crystal & space group & case & method & shortest Ar-W interatomic distance [Å] & shortest Ar-C interatomic distance [Å] \\
\hline
hexagonal WC (tungsten monocarbide) & P$\bar{6}$m2 & interstitial argon atom, alternative low-energy site, Ar kicks out a host C atom and occupies its site, coordinated by 6 W and 8 C, 0.17 Å from the nearest ideal C position, with host C displaced off-lattice & DFT-r2SCAN & 2.27 & 2.27 \\